First-principles data

Calculations on Ti₆FeRuRh₄ in I4/mmm, no. 139 with DFT (r2SCAN) yield a density of 8.247 g cm⁻³, a mean nearest-neighbor separation of 2.636 angstrom, a lattice parameter a of 4.205 angstrom, a c-axis lattice parameter of 19.49 angstrom, an avg. distance from Fe to its 8 NNs of 2.597 angstrom and an avg. distance from Ru to its 8 NNs of 2.597 angstrom. With DFT (r2SCAN), we obtain for Y₄Si₂N in I4/mmm, no. 139 a density of 4.464 g cm⁻³, a mean nearest-neighbor separation of 2.554 angstrom, a lattice parameter a of 4.561 angstrom, a c-axis lattice parameter of 15.22 angstrom and a mean bond length between the Si site and its 9 nearest neighbours of 3.152 angstrom. Calculations on K₂BiO₃F in I4mm, no. 107 with hybrid DFT (HSE06) yield a density of 5.034 g cm⁻³, a mean nearest-neighbor separation of 2.243 angstrom, a lattice parameter a of 4.119 angstrom, a c-axis lattice parameter of 13.77 angstrom and a mean bond length between the Bi site and its 6 nearest neighbours of 2.083 angstrom. With DFT (r2SCAN), we obtain for GaNbO₄ (gallium niobate) in Cmcm, no. 63 a density of 5.011 g cm⁻³, a mean nearest-neighbor separation of 1.860 angstrom, a lattice parameter a of 5.752 angstrom, a b-axis lattice constant of 8.636 angstrom, a c-axis lattice parameter of 6.047 angstrom and a mean bond length between the Ga site and its 6 nearest neighbours of 1.991 angstrom. Calculations on Ba₄AsTe₂I in I4/mmm, no. 139 with DFT (r2SCAN) yield a density of 4.854 g cm⁻³, a mean nearest-neighbor separation of 3.378 angstrom, a lattice parameter a of 6.979 angstrom, a c-axis lattice parameter of 14.14 angstrom and a mean bond length between the As site and its 6 nearest neighbours of 3.386 angstrom. With DFT (r2SCAN), we obtain for Ti3Co2In3 in P-62m a density of 7.666 g cm⁻³, a mean nearest-neighbor separation of 2.654 angstrom, a lattice parameter a of 7.055 angstrom, a c-axis lattice parameter of 3.045 angstrom and a mean bond length between the Ti site and its 12 nearest neighbours of 2.847 angstrom. Calculations on Ag4Ge2S4TeSe in Cm with hybrid DFT (HSE06) yield a density of 5.104 g cm⁻³, a mean nearest-neighbor separation of 2.365 angstrom, a lattice parameter a of 7.221 angstrom, a b-axis lattice constant of 12.07 angstrom, a c-axis lattice parameter of 6.809 angstrom and a ∠(a, c) of the conventional cell of 91.34 degrees. With DFT (r2SCAN), we obtain for Mg2Cu6B in Fm-3m a density of 6.519 g cm⁻³, a mean nearest-neighbor separation of 2.164 angstrom, a lattice parameter a of 7.658 angstrom and a d_avg (Cu site to first-shell neighbours) of 2.008 angstrom. With DFT (r2SCAN), we obtain for AgCd₂GaSe₄ in I-42m, no. 121 a density of 5.556 g cm⁻³, a mean nearest-neighbor separation of 2.509 angstrom, a lattice parameter a of 6.082 angstrom, a c-axis lattice parameter of 11.61 angstrom and an avg. distance from Se to its 4 NNs of 2.598 angstrom. In the lab, AgCd2GaSe4 (orthorhombic wurtzite superstructure) shows a density of 5.763 g/cm³ (calculated from lattice parameters). With DFT (r2SCAN), we obtain for Rb2PbSe2O8 in R-3m a density of 5.196 g cm⁻³, a mean nearest-neighbor separation of 1.892 angstrom, a lattice parameter a of 5.783 angstrom, a c-axis lattice parameter of 21.99 angstrom and a mean bond length between the Rb site and its 10 nearest neighbours of 3.005 angstrom. Calculations on BaRuRhP₂ in I-4m2, no. 119 with DFT (r2SCAN) yield a density of 6.716 g cm⁻³, a mean nearest-neighbor separation of 2.544 angstrom, a lattice parameter a of 3.978 angstrom, a c-axis lattice parameter of 12.60 angstrom and a mean bond length between the Ba site and its 16 nearest neighbours of 3.573 angstrom. Calculations on RhCu₂Al in P4mm, no. 99 with DFT (r2SCAN) yield a density of 8.507 g cm⁻³, a mean nearest-neighbor separation of 2.479 angstrom, a lattice parameter a of 3.010 angstrom, a c-axis lattice parameter of 5.539 angstrom and a mean bond length between the Rh site and its 12 nearest neighbours of 2.674 angstrom.